- a-Al$_{2}$O$_{3}$ with a surface OH coverage of 7.2 per nm², reaction O-[C3H9Si]* + HfCl4 → O-HfCl3* + [C3H9Si]Cl at a full inhibitor layer of (dimethylamino)trimethylsilane (bound by SiMe3(NMe2) + H* → SiC3H9* + C2H7N; 2.7 per nm²), 1.11 nm² cell, gas at 10 Pa: transition-state theory on optB88-vdW//r2SCAN+rVV10 (remark: not checked against measurements; one patch of a glass that a learned potential made; the slab has a lower form; with estimated vibrations) log k (base 10, k in s⁻¹) for the surface reaction from the adsorbed state at 250 °C 1.7
- amorphous Si3N4 with 4.3 NH2 and 4.3 NH per nm², reaction N-H* + Mo(C6H6)2 → N-Mo(C6H6)(C6H6·H)*, 1.16 nm² cell, gas at 10 Pa: transition-state theory on rev-vdW-DF2//r2SCAN+rVV10 (remark: this method missed its lab check on sticking probabilities; a lower path may exist; an approximate top, which may be no true saddle; its edge-sharing tetrahedra may be unusually reactive; one patch of a glass that a learned potential made; the slab has a lower form) log k (base 10, k in s⁻¹) for the surface reaction from the adsorbed state at 250 °C -4.6
- Co(0001) (clean surface), reaction Hf(NMe2)4 → Hf(NMe2)3* + NMe2* (Hf(NMe2)4 = tetrakis(dimethylamido)hafnium) at a full inhibitor layer of (dimethylamino)trimethylsilane (bound by SiMe3(NMe2) → SiC5H14N* + ½ H2; 2.0 per nm²), 1.47 nm² cell, gas at 10 Pa: transition-state theory on rev-vdW-DF2//r2SCAN+rVV10 (remark: not checked against measurements; a structure isn't fully relaxed; from a constrained structure, not a true saddle; the inhibitors move aside, over an unknown barrier; with estimated vibrations) log k (base 10, k in s⁻¹) for the surface reaction from the adsorbed state at 250 °C -12.5
- Ru(0001) (clean surface), reaction Hf(OtBu)4 → Hf(OtBu)3* + OtBu* (Hf(OtBu)4 = tetrakis(tert-butoxo)hafnium) at a full inhibitor layer of aniline (bound by aniline → C6H6N* + ½ H2; 1.9 per nm²), 1.57 nm² cell, gas at 10 Pa: transition-state theory on rev-vdW-DF2//r2SCAN+rVV10 (remark: not checked against measurements; with estimated vibrations) log k (base 10, k in s⁻¹) for the surface reaction from the adsorbed state at 250 °C 5.2
- Si$_{0.5}$Ge$_{0.5}$(100)-(2×1) slab with one Cl adsorbed on each atom of the surface dimers, reaction SiHCl3 → SiHCl2* + Cl* (opening one of the surface's Si-Ge bonds), 1.22 nm² cell, gas at 10 Pa: transition-state theory on ωB97M-V//r2SCAN+rVV10 (remark: r2SCAN+rVV10 missed its lab check on sticking probabilities; a lower path may exist; one random arrangement of the alloy; with estimated vibrations) log k (base 10, k in s⁻¹) for the surface reaction from the adsorbed state at 250 °C -14.4
- Cu$_{2}$O(100) with 5.6 bridging OH per 100 Å² (model for the native oxide on copper), reaction [C4H9O3P]H* + Ru(EtCp)2 → [C4H9O3P]Ru(EtCp)* + EtCpH (Ru(EtCp)2 = bis(ethylcyclopentadienyl)ruthenium) at a full inhibitor layer of butylphosphonic acid (bound by BuPO3H2 + OH* → PC4H10O3* + H2O; 5.6 per nm²), less one molecule per cell,, 1.43 nm² cell, gas at 10 Pa: transition-state theory on HSE06-D3(BJ)//r2SCAN+rVV10 (remark: not checked against measurements; from a constrained structure, not a true saddle; the reference layer relaxed to a lower form; with estimated vibrations) log k (base 10, k in s⁻¹) for the surface reaction from the adsorbed state at 250 °C -37.1
- methylated amorphous SiO2 (a model of SiOCH), with 2.8 Si-CH3 and 1.4 OH per nm², carrying the product of O-H* + Ru(cymene)(chd) → O-Ru(cymene)(chd·H)*, reaction Ru(cymene)(chd·H)* + H2 → RuH(cymene)(chd·H)* + H* (with that H on an atom that held the fragment), 1.45 nm² cell, gas at 10 Pa: transition-state theory on ωB97M-V//r2SCAN+rVV10 (remark: not checked against measurements; a lower path may exist; one patch of a glass that a learned potential made; the slab may have a lower form; with estimated vibrations) log k (base 10, k in s⁻¹) for the surface reaction from the adsorbed state at 250 °C 0.2
- a-HfO$_{2}$ with a surface OH coverage of 6.7 per nm², reaction O-H* + HfCl4 → O-HfCl3* + HCl at a full inhibitor layer of ethanethiol (bound by EtSH + OH* → C2H5S* + H2O; 3.3 per nm²), less one molecule per cell,, 1.19 nm² cell, gas at 10 Pa: transition-state theory on optB88-vdW//r2SCAN+rVV10 (remark: not checked against measurements; one patch of a glass that a learned potential made; with estimated vibrations) log k (base 10, k in s⁻¹) for the surface reaction from the adsorbed state at 250 °C 0.0
- a-TiO$_{2}$ surface terminated by OH (4.1 nm⁻²), with Ru(PhEt)(Et-chd) anchored through Ru to the O of a surface O-H group whose H has moved to the Et-chd ligand, reaction Ru(PhEt)(Et-chd·H)* + H2 → RuH(PhEt)(Et-chd·H)* + H* (with that H on an atom that held the fragment), 1.46 nm² cell, gas at 10 Pa: transition-state theory on rev-vdW-DF2//r2SCAN+rVV10 (remark: not checked against measurements; a lower path may exist; one patch of a glass that a learned potential made; the precursor's own reaction is doubtful; with estimated vibrations) log k (base 10, k in s⁻¹) for the surface reaction from the adsorbed state at 250 °C -0.5
- bare Mo(110), reaction Ru(tmm)(CO)3 → Ru(tmm)(CO)2* + CO* (Ru(tmm)(CO)3 = tricarbonyl(trimethylenemethane)ruthenium) at a full inhibitor layer of acetic acid (bound by AcOH → C2H3O* + O* + ½ H2; 3.9 per nm²), 1.54 nm² cell, gas at 10 Pa: transition-state theory on optB88-vdW//r2SCAN+rVV10 (remark: not checked against measurements; from a constrained structure, not a true saddle; with estimated vibrations) log k (base 10, k in s⁻¹) for the surface reaction from the adsorbed state at 250 °C 1.7
- bare W(110), reaction HfCl4 → HfCl3* + Cl* at a full inhibitor layer of 1,3-diisopropylimidazol-2-ylidene (bound by IiPr → C9H15N2* + ½ H2; 1.3 per nm²), less one molecule per cell,, 1.48 nm² cell, gas at 10 Pa: transition-state theory on optB88-vdW//r2SCAN+rVV10 (remark: not checked against measurements; from a constrained structure, not a true saddle; with estimated vibrations) log k (base 10, k in s⁻¹) for the surface reaction from the adsorbed state at 250 °C 7.8
- Si(100)-2×1:Cl, with a single Cl on every dimer atom, reaction AsH3 → AsH2* + H* (opening one of the surface's Si-Si bonds), 1.18 nm² cell, gas at 10 Pa: transition-state theory on HSE06-D3(BJ)//r2SCAN+rVV10 (remark: r2SCAN+rVV10 missed its lab check on sticking probabilities; with estimated vibrations) log k (base 10, k in s⁻¹) for the surface reaction from the adsorbed state at 250 °C -7.5